DFT results

formula  symmetry  case  theory  remark  A_iso(⁶⁹Ga) [MHz]  dipolar hyperfine coupling T(⁶⁹Ga) (A∥ = A_iso + 2T) [MHz]
wurtzite GaN  P63mc  vacancy of Ga, charge 0, spin 3/2, about C3v symmetry, nucleus: Ga with 4 N at 1.94 to 1.95 Å, 4.41 Å from the atom with the most spin, mean of 6 alike  r²SCAN on HSE06 geometries  the isotropic part lacks core polarization; in a test radical the isotropic part was over 25% off the all-electron value  -2.97  0.23
monoclinic gallium sesquioxide  -  Ga-site Zn (Zn_Ga), charge 0, spin 1/2, on the Ga site with 4 O at a mean 1.84 Å, about Cs symmetry, nucleus: Ga with 6 O at 1.88 to 2.10 Å, 4.35 Å from the atom with the most spin, mean of 2 alike  HSE06  the isotropic part lacks core polarization  -3.38  0.28
zinc-blende gallium monophosphide  F-43m, no. 216  interstitial H (H_i), charge 0, spin 1/2, about C3v symmetry, nucleus: Ga with 4 P at 2.37 to 2.63 Å, with the most spin  r²SCAN on HSE06 geometries  this charge is never the stable one; the isotropic part lacks core polarization; in a test radical the isotropic part was over 25% off the all-electron value  1342  65.4
InGaZnO4 (indium gallium zinc oxide)  P2/m, no. 10  H–vacancy defect pair (H_i–V_In), Ga and Zn ordered in rows, charge -1, spin 1/2, on the In site with 6 O at a mean 2.19 Å, about Cs symmetry, nucleus: Ga with 5 O at 1.87 to 2.17 Å, 3.7 Å from the atom with the most spin, mean of 2 alike  HSE06  the isotropic part lacks core polarization  -2.97  0.37
cubic gallium monoarsenide  -  As vacancy (V_As), charge +2, spin 1/2, about C3v symmetry, nucleus: Ga with 4 As at 2.45 to 2.46 Å, 7.83 Å from the atom with the most spin, mean of 6 alike  PBEsol on HSE06 geometries  this charge is never the stable one; rough, as it's sensitive to the k-mesh; the isotropic part lacks core polarization  14.7  0.45